Simulation summary

wurtzite zinc monoxide (#186), substitutional ruthenium impurity at the zinc site (Ru_{Zn}), spin-polarized, total moment 1 μB at charge state +3 and 0 μB at charge state +2 | HISS + one-dimensional multiphonon theory with HSE06 coupling (remark: the repulsion is overstated; such values missed their lab check badly, and real capture can be far faster) | direct multiphonon capture cross-section at 300 K (hole capture at charge +2): 2.6e-22 cm²
bare Ag(111), ordered monolayer of the thiol C12H23F3S (R-SH → RS* + ½ H2, R = 12,12,12-trifluorododecyl) | rev-vdW-DF2 (remark: not checked against measurements; without the metal adatoms that real thiolates bind; a small difference, which magnifies errors) | reaction energy per added molecule (on going from 3.47 to 3.97 per nm², negative if favourable): -1.3 eV | reaction energy per added molecule (on going from 3.97 to 4.63 per nm², negative if favourable): -1.8 eV